Simulation summary

| crystal | space group | functional | energy width ΔE of the hyperbolic window [eV] | interband ε_2 averaged over 800–2500 nm |
|---|---|---|---|---|
| Rh₅AgIn₄ | #123 | r2SCAN meta-GGA | 0.00 | 30 |
| LaZn₅ | #191 | r2SCAN meta-GGA | 0.00 | 36 |
| Y₂AgGa | #38 | r2SCAN meta-GGA | 0.00 | 34 |
| CaRhSn₃ | #107 | r2SCAN meta-GGA | 0.00 | 42 |